DFT results

Q: What does r2SCAN+rVV10 give for a single Cl<sub>2</sub> molecule on a pristine freestanding hexagonal SiO<sub>2</sub> bilayer (at the transition state for passing through)?
A: The center-of-mass distance from the midplane of the sheet is 1.10 Å, the acute angle between the molecule's axis and the sheet's normal is 0 degrees, the net molecular charge (Bader) is -0.01 e, the closest Cl(molecule)···O(sheet) contact is 2.75 Å, the closest Cl(molecule)···Si(sheet) contact is 3.13 Å and the Cl-Cl bond length in the molecule is 1.977 Å.

Task: estimate the r2SCAN+rVV10 result for one O2 molecule on free-standing pristine graphene (dissociated and chemisorbed) (remark: bonds of the sheet break open; one such state, which may not be the lowest).
Answer: center-of-mass distance from the midplane of the sheet 0.00 Å, Bader charge of the molecule's atoms together -2.24 e, closest O(molecule)···C(sheet) contact 1.23 Å, O-O distance between the molecule's formerly bonded atoms 3.601 Å, maximal single-atom displacement in the host sheet 0.92 Å and net spin magnetic moment μ<sub>s</sub> 0.00 μ_B

Task: estimate the r2SCAN+rVV10 result for one H2S molecule on free-standing monolayer h-BN with a triangular nine-atom hole (six B and three N) whose 9 rim atoms each carry one H (in its physisorption well).
Answer: center-of-mass distance from the midplane of the sheet 1.85 Å, in-plane separation between the molecular center of mass (COM) and the center of the defect 0.95 Å, angle between the line from the molecule's S to the mean of its H and the normal that points away from the sheet 108 degrees, net molecular charge (Bader) 0.00 e, closest H(molecule)···N(sheet) contact 2.37 Å and closest S(molecule)···H(sheet) contact 2.79 Å